compound & system & method & remark & result \\
\hline
S substituting for Cu at the metastable form of the coincidence interface of Al-terminated θ-CuAl2(001) with Ta-terminated WC-type TaN(0001) & substitutional solute on the Cu sublattice at 2.3 Å from the interfacial plane, 1.08 nm² per solute, 3:15 supercell matching, rotation 15°, in-plane strain in TaN of 0.1% and -3.7% & r²SCAN & not checked against measurements; an idealized interface, with no sites tried inside the TaN; the clean interface may be only metastable; the solute relaxes over 1 Å off that site & solute segregation energy, referenced to a substitutional site in bulk CuAl$_{2}$ (negative values favour segregation) -1.15 eV \\
Cl replacing Al at the (112)[1$\bar{1}$0] STGB in θ-CuAl$_2$ & segregation site: most compressed Al, boundary area per solute atom = 0.83 nm² & r²SCAN & not checked against measurements & solute segregation energy, referenced to a substitutional site in bulk CuAl$_{2}$ (negative values favour segregation) 0.62 eV \\
Mn substituting for Cu at the coincidence interface of Al-terminated θ-CuAl2(001) with O-terminated α-quartz SiO2(0001) & one solute per 1.08 nm² of interface, lattice-matched at 3:5 surface cells with a 15° twist, mismatch strain of 3.5% and -0.4% taken up by SiO$_{2}$ & RPBE & not checked against measurements; an idealized interface, with no sites tried inside the SiO2; the partner has distorted & energy of the solute at its most stable segregation site minus that on a substitutional site in bulk CuAl$_{2}$ -0.17 eV \\
S substituting for Al at the coincidence interface of Al-terminated θ-CuAl2(001) with Ti(0001) & substituting on the most compressed Al site, one solute atom per 1.08 nm², matched at 3:15 surface cells, rotated by 15°, Ti strained by 0.1% and -3.6% & r²SCAN & not checked against measurements; an idealized interface, with no sites tried inside the Ti; the partner has distorted; a lower, rearranged form isn't counted; the host has moments that may be an artifact; the interface was relaxed in a higher electronic state & solute segregation energy, referenced to a substitutional site in bulk CuAl$_{2}$ (negative values favour segregation) -0.79 eV \\
Cu substituting for Al at the coincidence interface of Al-terminated θ-CuAl2(001) with TiN(001) & one antisite atom per 0.72 nm², matched at 1:4 surface cells, rotated by 0°, TiN strained by 0.3% and 0.3% & r²SCAN & not checked against measurements; an idealized interface, with no sites tried inside the TiN; the antisite atom relaxes over 1 Å off that site & energy of the solute at its most stable segregation site minus that on a substitutional site in bulk CuAl$_{2}$ -0.38 eV \\